Simulation summary

According to r2SCAN meta-GGA, Ba₂CuO₂Se (P4/mmm) has a formation energy of -2.03 eV/atom.
According to r2SCAN meta-GGA, BaAuGa₂Si (Imm2) has a formation energy of -0.49 eV/atom.
According to r2SCAN meta-GGA, ScZrFe₂ (P4/mmm) has a formation energy of 0.04 eV/atom.
At the r2SCAN meta-GGA level, Ti₃CSbN (P-3m1) shows a formation energy of -1.10 eV/atom.
According to r2SCAN meta-GGA, ordered Hf₀.₂Ti₀.₈Rh (P4/mmm) has a formation energy of -0.80 eV/atom.
According to r2SCAN meta-GGA, HgHfF₆ (R-3) has a formation energy of -3.11 eV/atom.
According to r2SCAN+rVV10, CsLi₂AcSb₂ (P-3m1) has a formation energy of -0.97 eV/atom.
At the r2SCAN+rVV10 level, Tl3Pm2HoSe6 (C2/m) shows a formation energy of -1.59 eV/atom.
At the r2SCAN meta-GGA level, Eu₃B₂S₆ (C2/c) shows a formation energy of -1.58 eV/atom.
At the r2SCAN meta-GGA level, RuPd₂Pt₉ (P4/mmm) shows a formation energy of -0.02 eV/atom.
At the r2SCAN+U level, Sc₂HfVO₆ (R3) shows a formation energy of -3.52 eV/atom.
According to r2SCAN+rVV10, Cs₆PtCl₂ (Pnnm) has a formation energy of -0.99 eV/atom.
According to r2SCAN meta-GGA, Mo₂NiIr (Pmm2) has a formation energy of -0.15 eV/atom.
At the r2SCAN meta-GGA level, Fr2KAuF6 (Fm-3m) shows a formation energy of -2.28 eV/atom.
At the r2SCAN meta-GGA level, HfCrAl₆ (P4/mmm) shows a formation energy of -0.28 eV/atom.
According to r2SCAN+rVV10, Cd₅GeBr₁₂ (C2/m) has a formation energy of -0.96 eV/atom.
At the r2SCAN meta-GGA level, KNaRhO3 (C2/m) shows a formation energy of -1.33 eV/atom.
According to r2SCAN meta-GGA, V₂FeRu (P4/mmm) has a formation energy of -0.19 eV/atom.
At the r2SCAN meta-GGA level, La6Zn2In (Immm) shows a formation energy of -0.27 eV/atom.
According to r2SCAN+rVV10, Y₃PTe₂ (C2/m) has a formation energy of -1.74 eV/atom.
According to r2SCAN+rVV10, PbCuInCl₆ (P-31c) has a formation energy of -1.23 eV/atom.
According to r2SCAN meta-GGA, Mg₆Ir₅Cu (Cmmm) has a formation energy of -0.29 eV/atom.
At the r2SCAN+rVV10 level, beta-indium(III) iodate shows a formation energy of -0.66 eV/atom.
According to r2SCAN meta-GGA, DyTl₃ (Pm-3m) has a formation energy of -0.30 eV/atom. In experiments on it, the formation enthalpy is -32.6 kcal/mol (AuCu3 type, 298 K, DTA).